## rhombohedral Nb₂O₃ (#148), (101̄1) surface plane, on: cation
DFT (r2SCAN) results
E_ads(CO) on a metal or metalloid ion: -0.94 eV

## orthorhombic CsCuMo₃O₁₀ (#62), (001) surface plane, on: cation
r2SCAN+U results
E_ads(CO) on a metal or metalloid ion: -1.18 eV
E_ads(H₂O) on a metal or metalloid ion: -0.59 eV
adsorption energy difference (CO minus H₂O) at a metal or metalloid cation site: -0.59 eV